Calculated properties

compound  space group  case  method  result
monoclinic Ca1 I4 Li2  C2/m, No. 12  (010) surface, 11.4 Å film  HISS+SOC  ionization energy 6.68 eV
tetragonal Cd1 Ge1 K2 Se4  I-42m, No. 121  -  r2SCAN+D3(BJ)-ATM  cell volume per atom 27.1 Å³/atom